DFT results

r2SCAN ΔSCF on HSE06 geometries gives a Zr atom (bonded to 6 O at 1.94 to 2.37 Å; 2.1 Å from the defect's centre; 0.4 Å into the amorphous ZrO2 from the interface) at an O vacancy (charge +2; 0.5 Å into the amorphous Al2O3 from the interface) in a stack of amorphous ZrO2 on amorphous Al2O3 (remark: atoms' shifts narrowly missed their lab check; one small model of the interface; includes a wider rearrangement of the stack; not converged with the cell's size) a core-level Zr 3d binding-energy shift (relative to the mean line inside the amorphous ZrO2 without the defect) of 0.79 eV.